Q: What does LC-ωPBE-D3(BJ)/SMD//B3LYP-D4 give for HF2⁻-mediated W–O bond scission in the WO3 model cluster WO2(OH)-OWO2OH in water (extra explicit waters: 2, etchant: 1 M, path: new group binds to the metal first) (remark: this method missed its lab check; the change with temperature is unreliable; rough, as its top isn't a saddle; the metal has fewer neighbors than in many solids, so may react far more easily than its film; the metal may hold too few waters; ωB97M-V's barriers on metals are below measured ones; forms with a further bridge, which can be much lower, were left out)?
A: The decadic logarithm of the Eyring–Polanyi rate per bond in s⁻¹ at 80 °C with etchant at 1 mol dm⁻³ is 7.4.

Task: estimate the ωB97M-V/C-PCM//B3LYP-D4 result for the aqueous cleavage of the Ge-Ge bond of Ge(GeH3)(OH)2-GeH3 (a cluster model of germanium) by HF (2 further explicit waters, etchant at 1 mol/L, direct path with no adduct) (remark: this method missed its lab check; the change with temperature is unreliable; ωB97M-V's barriers for Ge and SiGe are far above those from measured etch rates).
Answer: decadic logarithm of the Eyring–Polanyi rate per bond in s⁻¹ at 80 °C with etchant at 1 mol dm⁻³ -10.7

Task: estimate the LC-ωPBE-D3(BJ)/SMD//B3LYP-D4 result for water attack facilitated by NH3(aq) on the SiN_x model cluster Si(NH2)2(OH)-N(SiH3)2 with rupture of the Si–N bond (3 added explicit waters, c(etchant) = 1 mol/L, along the associative path) (remark: this method missed its lab check; the change with temperature is unreliable; probably overstates the barrier, as another protonated group would leave first; ωB97M-V's Si-N barriers are far below those from measured etch rates).
Answer: decadic logarithm of the Eyring–Polanyi rate per bond in s⁻¹ at 80 °C with etchant at 1 mol dm⁻³ -1.6

Task: estimate the r²SCAN-D4/SMD//B3LYP-D4 result for the aqueous cleavage of the B-O bond of B(OH)F-OSi(OH)3 (a cluster model of borosilicate glass) by F⁻ with NH4⁺ (3 more waters included explicitly, 1 mol dm⁻³ etchant with its components already associated, proceeds associatively) (remark: this method missed its lab check; the change with temperature is unreliable; rough, as its top isn't a saddle).
Answer: log10 of the Eyring rate constant per bond (s⁻¹) at 80 °C and 1 M preassociated etchant 2.5

Task: estimate the r²SCAN-D4/SMD//B3LYP-D4 result for hydrolysis of the Ge–Si bond in the SiGe cluster model Ge(SiH3)(OH)F-SiH3 by H2O in aqueous solution (in neat water with 3 additional explicit waters, associative route) (remark: this method missed its lab check; the change with temperature is unreliable; ωB97M-V's barriers for Ge and SiGe are far above those from measured etch rates).
Answer: log10(k_Eyring/s⁻¹) per bond at 80 °C in pure water -10.4 and log10(k_Eyring/s⁻¹) per bond at 160 °C in pure water -7.7

Task: estimate the LC-ωPBE-D3(BJ)/SMD//B3LYP-D4 result for Ge–N bond scission in GeF3-NH2 (oxidized Ge nitride surface cluster) by aqueous H2O2 with retention of the O–O bond (3 added explicit waters, c(etchant) = 1 mol/L, along the associative path) (remark: this method missed its lab check; the change with temperature is unreliable).
Answer: decadic logarithm of the Eyring–Polanyi rate per bond in s⁻¹ at 80 °C with etchant at 1 mol dm⁻³ -0.2

Task: estimate the r²SCAN-D4/SMD//B3LYP-D4 result for the wet chemical oxidation of the Si-Ge bond in SiGe (cluster model SiH2(OH)-GeH3) by ClO⁻ in water (one-step oxidation pathway at c_etchant = 1 M, model with 3 additional explicit H₂O) (remark: this method missed its lab check; the change with temperature is unreliable; only the oxidant's O transfer was searched, and its Cl transfer may be much faster; ωB97M-V's barriers for Ge and SiGe are far above those from measured etch rates).
Answer: decadic logarithm of the Eyring–Polanyi rate per bond in s⁻¹ at 80 °C with etchant at 1 mol dm⁻³ 6.6

Task: estimate the r²SCAN-D4/SMD//B3LYP-D4 result for the wet-etch step in which aqueous F⁻ breaks the In-N bond of the InN cluster model In(OH)2(H2O)-NHIn(OH)2(H2O) (extra explicit waters: 3, etchant: 1 M, path: new group binds to the metal first) (remark: this method missed its lab check; the change with temperature is unreliable; the metal has fewer neighbors than in many solids, so may react far more easily than its film; the metal may hold too few waters; ωB97M-V's barriers on metals are below measured ones; forms with a further bridge, which can be much lower, were left out).
Answer: decadic logarithm of the Eyring–Polanyi rate per bond in s⁻¹ at 80 °C with etchant at 1 mol dm⁻³ 3.9

Task: estimate the PBE0-D3(BJ)/SMD//B3LYP-D4 result for the wet-etch step in which aqueous F⁻ breaks the W-O bond of the WO3 cluster model WO2(OH)-OWO2OH (extra explicit waters: 4, etchant: 1 M, path: new group binds to the metal first) (remark: this method missed its lab check; the change with temperature is unreliable; the metal has fewer neighbors than in many solids, so may react far more easily than its film; the metal may hold too few waters; ωB97M-V's barriers on metals are below measured ones; forms with a further bridge, which can be much lower, were left out).
Answer: decadic logarithm of the Eyring–Polanyi rate per bond in s⁻¹ at 80 °C with etchant at 1 mol dm⁻³ 7.6

Task: estimate the PBE0-D3(BJ)/SMD//B3LYP-D4 result for the aqueous cleavage of the Si-N bond of Si(OH)3-NHSi(OH)3 (a cluster model of silicon nitride) by OH⁻ with N(CH3)4⁺ (3 further explicit waters, etchant at 1 mol/L, its parts already together, associative path) (remark: this method missed its lab check; the change with temperature is unreliable; ωB97M-V's Si-N barriers are far below those from measured etch rates).
Answer: log10 of the Eyring rate constant per bond (s⁻¹) at 80 °C and 1 M preassociated etchant 4.6

Task: estimate the ωB97M-V/C-PCM//B3LYP-D4 result for the aqueous oxidation of the Si-Si bond of SiH2F-SiH3 (a cluster model of silicon) by peracetic acid with HF (3 further explicit waters, etchant at 1 mol/L, its parts already together, multistep oxidation) (remark: this method missed its lab check; the change with temperature is unreliable).
Answer: log10 of the Eyring rate constant per bond (s⁻¹) at 80 °C and 1 M preassociated etchant -1.6

Q: What does ωB97M-V/C-PCM//B3LYP-D4 give for the reaction SiF3-OSn(OH)3 + HF (aqueous Si–O cleavage, Sn silicate cluster model) (3 added explicit waters, c(etchant) = 1 mol/L, along the associative path) (remark: this method missed its lab check; the change with temperature is unreliable; the metal has fewer neighbors than in many solids, so may react far more easily than its film; the metal may hold too few waters; forms with a further bridge, which can be much lower, were left out)?
A: The decadic logarithm of the Eyring–Polanyi rate per bond in s⁻¹ at 80 °C with etchant at 1 mol dm⁻³ is 8.4.

Task: estimate the PBE0-D3(BJ)/SMD//B3LYP-D4 result for the aqueous cleavage of the Si-B bond of SiH2(OH)-BH3⁻ (a cluster model of boron-doped silicon) by water (helped by H3PO4) (3 additional explicit water molecules, 1 M etchant, direct pathway without adduct formation) (remark: this method missed its lab check; the change with temperature is unreliable).
Answer: decadic logarithm of the Eyring–Polanyi rate per bond in s⁻¹ at 80 °C with etchant at 1 mol dm⁻³ 1.7 and decadic logarithm of the Eyring–Polanyi rate per bond in s⁻¹ at 160 °C with etchant at 1 mol dm⁻³ 2.0

Task: estimate the ωB97M-V/C-PCM//B3LYP-D4 result for the oxidation of the In–P bond in the InP cluster model In(OH)2(H2O)-PH2 by H2O2 in aqueous solution (3 more waters included explicitly, 1 mol dm⁻³ etchant, oxidation proceeds stepwise) (remark: this method missed its lab check; the change with temperature is unreliable; B3LYP-D4 and ωB97M-V disagree, so the saddle may be misplaced; probably too high, as this functional overestimates saddles with a long O-O bond; the metal has fewer neighbors than in many solids, so may react far more easily than its film; the metal may hold too few waters; ωB97M-V's barriers on metals are below measured ones).
Answer: decadic logarithm of the Eyring–Polanyi rate per bond in s⁻¹ at 80 °C with etchant at 1 mol dm⁻³ -6.2

Q: What does r²SCAN-D4/SMD//B3LYP-D4 give for the scission of the Si-N bond of SiF3-NHSiH3 (a Si3N4 model cluster) by HF2⁻ in aqueous solution (4 added explicit waters, c(etchant) = 1 mol/L, along the associative path) (remark: this method missed its lab check; the change with temperature is unreliable; ωB97M-V's Si-N barriers are far below those from measured etch rates)?
A: The decadic logarithm of the Eyring–Polanyi rate per bond in s⁻¹ at 80 °C with etchant at 1 mol dm⁻³ is 7.9.

Q: What does r²SCAN-D4/SMD//B3LYP-D4 give for the aqueous cleavage of the Si-Ge bond of SiH(GeH3)(OH)-GeH3 (a cluster model of SiGe) by F⁻ with NH4⁺ (3 further explicit waters, etchant at 1 mol/L, its parts already together, associative path) (remark: this method missed its lab check; the change with temperature is unreliable; ωB97M-V's barriers for Ge and SiGe are far above those from measured etch rates)?
A: The log10 of the Eyring rate constant per bond (s⁻¹) at 80 °C and 1 M preassociated etchant is 4.2.